Computed values

crystal; case; method; remark; result
Si0.5Ge0.5(100)-(2×1), with one Cl on each dimer atom; etch step (*Ge)(*Si)(*SiCl)GeCl + HCl(g) → (*Ge)(*Si)GeCl2 + *SiHCl (HCl breaking the Ge-Si dimer bond), at the Ge that starts bonded to Cl at 2.16, Si at 2.41, Si at 2.47 and Ge at 2.44 Å, whose 2.47 Å bond breaks, 1.22 nm² cell; transition-state theory on HSE06-D3(BJ)//r²SCAN+rVV10 with a ωB97M-V cluster correction; "r2SCAN+rVV10 missed its lab check on barriers; a lower path may exist; one random arrangement of the alloy"; "log10 of the elementary-step rate per free surface site in s⁻¹ from the gas at p = 1 Torr and T = 25 °C -30.0; log10 of the elementary-step rate per free surface site in s⁻¹ from the gas at p = 1 Torr and T = 250 °C -15.8; log10 of the elementary-step rate per free surface site in s⁻¹ from the gas at p = 1 Torr and T = 600 °C -8.1; common logarithm of the rate coefficient in s⁻¹ for crossing the barrier from the adsorbed state at 25 °C -23.3"
a-SiO₂ with 4.1 OH/nm²; reaction O-H* + SiCl4 → O-SiCl3* + HCl (first ligand exchange), 1.45 nm² cell; transition-state theory on RPBE//r²SCAN+rVV10; "r2SCAN+rVV10 missed its lab check on barriers; one patch of a glass that a learned potential made"; "common logarithm of the barrier-crossing frequency per free site, in s⁻¹, from the gas at 1 Torr and 100 °C -19.3; common logarithm of the barrier-crossing frequency per free site, in s⁻¹, from the gas at 1 Torr and 200 °C -15.2; common logarithm of the barrier-crossing frequency per free site, in s⁻¹, from the gas at 1 Torr and 300 °C -12.5; common logarithm of the barrier-crossing frequency per free site, in s⁻¹, from the gas at 1 Torr and 400 °C -10.6"
(111) surface of silicon with one Cl atop every top-layer Si atom; "etch step Cl(g) → Cl (on the site's own Si), with the surface's Si-Si and Si-Si (the named bond) parted (the first reaction of Cl• near the Si-Si back bond of (*Si)2SiCl2; once the site has reacted with 1 Cl2), 1.15 nm² cell"; transition-state theory on HSE06-D3(BJ)//r²SCAN+rVV10; "this method missed its lab check on barriers; an adsorbed atom starts beneath the surface; another bond may react more easily; includes the strain of a crowded layer; semilocal DFT tends to lower or remove radicals' barriers; without the halogen atom's spin-orbit coupling"; "log10 of the gas-surface reaction rate per open site in s⁻¹ at 1 Torr and 25 °C, gas phase as the initial state 1.4; log10 of the gas-surface reaction rate per open site in s⁻¹ at 1 Torr and 250 °C, gas phase as the initial state 2.5; log10 of the gas-surface reaction rate per open site in s⁻¹ at 1 Torr and 600 °C, gas phase as the initial state 3.2"
H/Ge(110); reaction GeCl2(g) + H* → GeHCl2* (insertion in a surface bond) at a surface Ge atom, 1.36 nm² cell; transition-state theory on HSE06-D3(BJ)//r²SCAN+rVV10; not checked against measurements; "common logarithm of the barrier-crossing frequency per free site, in s⁻¹, from the gas at 1 Torr and 300 °C -3.3; common logarithm of the barrier-crossing frequency per free site, in s⁻¹, from the gas at 1 Torr and 400 °C -2.6; common logarithm of the barrier-crossing frequency per free site, in s⁻¹, from the gas at 1 Torr and 500 °C -2.1; log10 of the rate coefficient in s⁻¹ for crossing the barrier out of the adsorbed state at 300 °C 1.9; log10 of the rate coefficient in s⁻¹ for crossing the barrier out of the adsorbed state at 400 °C 3.5; log10 of the rate coefficient in s⁻¹ for crossing the barrier out of the adsorbed state at 500 °C 4.7"